Computed values

r²SCAN run on amorphous form of InGaZnO4, O atom (of a hydroxyl; neighbours Ga at 1.88 Å (which has 4 O), Zn at 2.10 Å (5 O), Zn at 2.23 Å (5 O); H at 0.973 Å; 0.97 Å from the defect) at interstitial H (charge +1; as a hydroxyl; nearest metals Ga at 2.4 Å, Zn at 2.5 Å, Zn at 2.7 Å, Zn at 2.8 Å and Ga at 2.9 Å) (remark: not checked against measurements; a learned potential made the glass; includes a lasting rearrangement of the glass; without the cell's charged background, about 0.2 eV higher per unit of positive charge; with the core hole its sign may differ) finished: O 1s XPS binding energy shift (initial-state approximation) referenced to the mean of all O sites in the defect-free film = 1.05 eV, O 1s binding energy shift without final-state effects, relative to the same atom in the absence of the defect = 1.78 eV